Calculated properties

| Formula | Symmetry | System | Method | Remark | Result |
|---|---|---|---|---|---|
| B4As3P | P-43m | - | RPA@r²SCAN | - | energy of mixing from BP and BAs in the F-43m structure 16.11 meV/atom |
| VSn3S6Se2 | P2/m | lead replacing tin (site 2 of 3), substitution level 1/6 | rVV10 | - | density of states within about 0.4 eV of the Fermi level 0.412 states/eV per atom; spin polarisation near the Fermi level 31.46 %; net spin moment of the cell 1.136 μB; largest spin moment on one atom 0.648 μB |
| MnReIr8 | P4/m | - | r2SCAN | - | bulk modulus 329 GPa |
| AgZn2GaO4 | I-42m | calcium replacing silver, substitution level 1/4 | r2SCAN | - | substitution energy -4.69 eV |
| CaMgSb2(100) slab | Pmmn | 4.4 Å thick film | r2SCAN | - | calculated band gap 0.56 eV |
| Y2ScAlO6 | P21/c | - | HSE06 | - | lattice constant a 5.283 Å; lattice constant b 5.536 Å; lattice constant c 9.250 Å; density 5.149 g/cm³; mean distance to the nearest neighbour 1.999 Å; β of the conventional cell 124.5 ° |
| NiSi2P3(100) slab | Imm2 | 7.0 Å thick film | LDA | doubtful: it includes the strain energy of another functional's geometry | surface energy 1.16 J/m² |
| Na2TiGeO5 | P4/nmm | indium replacing germanium, substitution level 1/4 | BEEF-vdW | - | calculated widest gap near the Fermi level 3.510 eV; calculated gap between filled and empty levels 0.000 eV |
| Mg4La2PtPd | Amm2 | - | TM | - | density of states within about 0.2 eV of the Fermi level 0.558 states/eV per atom |
| MoNiAu2 | P4mm | neutral Ni-on-Au antisite (next to 8 Au and 4 Ni), 32-atom cell | PBEsol | - | density of states within about 0.4 eV of the Fermi level 0.740 states/eV per atom |
| Hf3S4Te2 | P3m1 | niobium replacing hafnium (site 2 of 3), substitution level 1/12 | LDA | doubtful: it includes the strain energy of another functional's geometry | substitution energy 2.17 eV |
| ZnPS3 | R-3 | - | BEEF-vdW | - | formation energy -0.47 eV per atom |